Computed values

Zr5Ge3 (Fmmm), Ga substituting for Ge (9-fold site), 1 in 12 / PBEsol / density of states within about 0.4 eV of the Fermi energy 0.916 states/eV per atom
Ta3Pd (Pm-3n, cubic), neutral Pd_Ta, 32-atom simulation cell / optB88-vdW / density of states within about 0.4 eV of the Fermi energy 0.916 states/eV per atom
Au5Cu2 (C2/c), (001) surface, 7.3 Å film / r²SCAN (remark: doubtful: the cells may differ in a second way, such as a distortion that only some of them made, so their differences needn't come from the stated change) / E_vac − EF 4.90 eV
Ca2RuH6 (Fm-3m) / evGW0@r2SCAN / theoretical Eg (direct) 4.277 eV
LiC2HO2(0 1 0) surface (P-1, triclinic), film thickness 14.1 Å / HSE06 / theoretical energy gap 4.56 eV
CsNa2P (Pmmn, orthorhombic), Rb_Cs, 1 out of 8 / r²SCAN / theoretical width of the largest electronic gap close to EF 0.719 eV / theoretical energy gap between occupied and unoccupied states 0.719 eV
LiZnCdGaSe4 (I-4, tetragonal) / MACE-MPA-0 (machine-learned potential) / B0 40 GPa
V2Nb2C3Si (P3m1, trigonal), Ta_V (site 3 of 4), dopant: Ta, 8.33% / PBEsol / density of states within about 0.4 eV of the Fermi energy 0.536 states/eV per atom
HfNb2C3 (P-3m1) / r²SCAN / average volume per atom 11.6 Å³ per atom
Ti2Se3 (R-3, rhombohedral) / PBEsol / density of states within about 0.4 eV of the Fermi energy 0.649 states/eV per atom
TiRh4Al5 (P4/mmm, tetragonal), neutral V_Al (site 3 of 3), 40-atom simulation cell / r²SCAN / mean outward relaxation of the nearest neighbours around the defect -0.019 Å / max. displacement of host atoms 0.118 Å
CaAl2Se4, (100)-oriented slab, thickness: approx. 7 Å, indexing: ordered cell, substitution: Te for outermost Se / LDA / CBM depth below vacuum 3.49 eV
ScVCr2O6 (R3, rhombohedral) / r²SCAN / lattice parameter a 5.073 Å / lattice parameter c 13.73 Å
PtTeSe4 (C2/m, monoclinic) / LDA (remark: doubtful: it includes the strain energy of another functional's geometry) / formation energy -0.11 eV per atom
delafossite CuAlO2 (R-3m), P substituting for Cu, 1 in 13 / r2SCAN+D3(BJ) / total spin moment ms of the cell 2 Bohr magnetons / largest local spin magnetic moment μ_spin 0.326 Bohr magnetons
Y3PdAl5(10-10) surface (P-62m, hexagonal), film thickness 18.1 Å / r2SCAN+SOC / E_vac − EF 3.39 eV